First-principles data

Q: What does PET-OMAD-S+D3(BJ) (machine-learned potential) give for monoclinic AlBInN3 (Cm, No. 8)?
A: The bulk modulus B is 214 GPa.